| compound | case | theory | remark | result |
|---|---|---|---|---|
| otherwise adsorbate-free β2(2×4) InAs(001) | reaction C2H5* + H* → C2H6(g) (recombinative desorption) at a threefold atom at the trench's edge and the dimer atom that it bears (In-C2H5 and As-H), 2.96 nm² supercell | transition-state theory on r2SCAN+rVV10 | this method missed its lab check on barriers; a higher saddle may lie on the way | decadic logarithm of the kinetic constant for passing over the barrier, k in s⁻¹, at 400 °C 1.5; decadic logarithm of the kinetic constant for passing over the barrier, k in s⁻¹, at 550 °C 3.6; decadic logarithm of the kinetic constant for passing over the barrier, k in s⁻¹, at 700 °C 5.1 |
| AlN(10-10) surface with one NH₂ on every surface Al atom and one H on every surface N atom | etch step *Al + *NH2 + HCl(g) + H2O(g) → *Al-Cl + H2O(g) + NH3(g) (HCl turning NH2 into NH3, with H2O as the proton's relay), cell area 0.93 nm² | transition-state theory on r2SCAN+rVV10 | not checked against measurements; a higher saddle may lie on the way; the products lie above the transition state; the saddle covers only a later part of the step | log₁₀[k(25 °C)/s⁻¹] for crossing the barrier from the path's starting point -9.8; log₁₀[k(250 °C)/s⁻¹] for crossing the barrier from the path's starting point 0.0; log₁₀[k(600 °C)/s⁻¹] for crossing the barrier from the path's starting point 5.3 |
| α-cristobalite SiO2(101) with 4.9 single silanols per nm² | reaction O-AlMe(OiPr)* + H2O → O-AlMe(OH)* + iPrOH (co-reactant's ligand exchange; following O-H* + AlMe2(OiPr) → O-AlMe(OiPr)* + CH4; the grafted Al is bonded to one O and one OH of the surface), 1.63 nm² cell | transition-state theory on rev-vdW-DF2//r2SCAN+rVV10 | r2SCAN+rVV10 missed its lab check on barriers; the products lie above the transition state | log_10 k(100 °C) for barrier crossing by the adsorbed reactant (k in s⁻¹) 10.3; log_10 k(200 °C) for barrier crossing by the adsorbed reactant (k in s⁻¹) 10.6; log_10 k(300 °C) for barrier crossing by the adsorbed reactant (k in s⁻¹) 10.8; log_10 k(400 °C) for barrier crossing by the adsorbed reactant (k in s⁻¹) 10.9 |
| non-crystalline InGaZnO₄ with 6.9 surface OH per nm² | reaction O-H* + O-SiHCl2* → (O)2SiHCl* + HCl (later ligand exchange; following O-H* + SiHCl3 → O-SiHCl2* + HCl; the grafted Si is bonded to one O of the surface), 1.16 nm² supercell | transition-state theory on ωB97M-V//r2SCAN+rVV10 | r2SCAN+rVV10 missed its lab check on barriers; may be largely strain; one patch of a glass that a learned potential made | decadic logarithm of the kinetic constant for passing over the barrier, k in s⁻¹, at 100 °C 3.3; decadic logarithm of the kinetic constant for passing over the barrier, k in s⁻¹, at 200 °C 5.1; decadic logarithm of the kinetic constant for passing over the barrier, k in s⁻¹, at 300 °C 6.2; decadic logarithm of the kinetic constant for passing over the barrier, k in s⁻¹, at 400 °C 7.0 |
| NH₂/H-terminated Si(100)-(2×1) (one of each per dimer, all NH₂ on the same side of the dimer row) | reaction N-H* + Ti(NMe2)4 → N-Ti(NMe2)3* + HNMe2 (first ligand exchange), cell area 1.18 nm² | transition-state theory on r2SCAN+rVV10 | this method missed its lab check on barriers | log_10 k(100 °C) for barrier crossing by the adsorbed reactant (k in s⁻¹) 6.6; log_10 k(200 °C) for barrier crossing by the adsorbed reactant (k in s⁻¹) 7.9; log_10 k(300 °C) for barrier crossing by the adsorbed reactant (k in s⁻¹) 8.8; log_10 k(400 °C) for barrier crossing by the adsorbed reactant (k in s⁻¹) 9.4 |
| La₂O₃ (0001) (hexagonal, hydroxylated, 10.0 OH/nm²) | reaction O-H* + InMe3 → O-InMe2* + CH4 (first ligand exchange), 1.20 nm² supercell | transition-state theory on r2SCAN+rVV10 | this method missed its lab check on barriers | base-10 logarithm of the rate constant (s⁻¹) at 100 °C, with the adsorbed state as the initial state 3.4; base-10 logarithm of the rate constant (s⁻¹) at 200 °C, with the adsorbed state as the initial state 5.3; base-10 logarithm of the rate constant (s⁻¹) at 300 °C, with the adsorbed state as the initial state 6.5; base-10 logarithm of the rate constant (s⁻¹) at 400 °C, with the adsorbed state as the initial state 7.3 |
| bare InSb(110) surface | reaction AsH2C(CH3)3(g) → AsHC(CH3)3* + H* (dissociative adsorption; AsHC(CH3)3 goes to the In atom and H to the Sb atom) at two bonded surface atoms (bare In and bare Sb), 1.80 nm² supercell | transition-state theory on r2SCAN+rVV10 | this method missed its lab check on barriers | base-10 logarithm of the rate constant (s⁻¹) at 300 °C, with the adsorbed state as the initial state 1.9; base-10 logarithm of the rate constant (s⁻¹) at 400 °C, with the adsorbed state as the initial state 3.5; base-10 logarithm of the rate constant (s⁻¹) at 500 °C, with the adsorbed state as the initial state 4.7 |
| β-Si3N4(0001) with 6.0 NH2 and 6.0 NH per nm² | etch step (*N)2(*NH)Sn(NH2) + HF(g) + H2O(g) → (*N)2(*NH)SnF + H2O(g) + NH3(g) (HF replacing NH2, with H2O as the proton's relay; Sn in place of the reacting Si atom), 1.50 nm² cell | transition-state theory on HSE06-D3(BJ)//r2SCAN+rVV10 with a ωB97M-V cluster correction | r2SCAN+rVV10 missed its lab check on barriers; a proton is already shared or passed in the adsorbed state; the products lie above the transition state | log10 of the forward rate constant (s⁻¹) at 25 °C, starting from the adsorbed reactant 5.9; log10 of the forward rate constant (s⁻¹) at 250 °C, starting from the adsorbed reactant 8.7; log10 of the forward rate constant (s⁻¹) at 600 °C, starting from the adsorbed reactant 10.2 |
| non-crystalline HfO₂ with 6.7 surface OH per nm² | reaction O-AlMe2* + H2O → O-AlMe(OH)* + CH4 (co-reactant's ligand exchange; following O-H* + AlMe3 → O-AlMe2* + CH4; the grafted Al is bonded to one O and one OH of the surface), 1.19 nm² supercell | transition-state theory on r2SCAN+rVV10 | this method missed its lab check on barriers; a higher saddle may lie on the way; one patch of a glass that a learned potential made; the barrier may be largely the molecule's release from another site | base-10 logarithm of the rate constant (s⁻¹) at 300 °C, with the adsorbed state as the initial state 4.9; base-10 logarithm of the rate constant (s⁻¹) at 400 °C, with the adsorbed state as the initial state 6.1 |
| pristine wurtzite ZnO(10-10) | reaction InMe3 → InMe2* + Me* (dissociative adsorption), 1.34 nm² supercell | transition-state theory on rev-vdW-DF2//r2SCAN+rVV10 | r2SCAN+rVV10 missed its lab check on barriers; a lower path may exist | base-10 logarithm of the rate constant (s⁻¹) at 100 °C, with the adsorbed state as the initial state 3.6; base-10 logarithm of the rate constant (s⁻¹) at 200 °C, with the adsorbed state as the initial state 5.4; base-10 logarithm of the rate constant (s⁻¹) at 300 °C, with the adsorbed state as the initial state 6.5; base-10 logarithm of the rate constant (s⁻¹) at 400 °C, with the adsorbed state as the initial state 7.3 |
| clean adatom-covered Ge(111)-(2×2) surface | reaction Si4H10(g) → Si2H5* + Si2H5* (dissociative adsorption; Si2H5 goes to the Ge rest atom and Si2H5 to the Ge adatom) at an adatom and the nearest rest atom (bare Ge and bare Ge), 1.66 nm² supercell | transition-state theory on HSE06-D3(BJ)//r2SCAN+rVV10 | r2SCAN+rVV10 missed its lab check on barriers | base-10 logarithm of the rate constant (s⁻¹) at 300 °C, with the adsorbed state as the initial state 6.3; base-10 logarithm of the rate constant (s⁻¹) at 400 °C, with the adsorbed state as the initial state 7.1; base-10 logarithm of the rate constant (s⁻¹) at 500 °C, with the adsorbed state as the initial state 7.8 |
| (110)-oriented InP with a clean surface | etch step *InF + HF(g) → *InF-F + H (on 1 P), where F is shared with In (HF splitting its H-F bond; once the site has reacted with 1 HF), 1.47 nm² supercell | transition-state theory on r2SCAN+rVV10 | not checked against measurements; a barrierless path may exist; a higher saddle may lie on the way; a lower path may exist | base-10 logarithm of the forward rate constant in s⁻¹ at 25 °C, with the adsorbed state as the initial state 2.7; base-10 logarithm of the forward rate constant in s⁻¹ at 250 °C, with the adsorbed state as the initial state 7.4; base-10 logarithm of the forward rate constant in s⁻¹ at 600 °C, with the adsorbed state as the initial state 10.0 |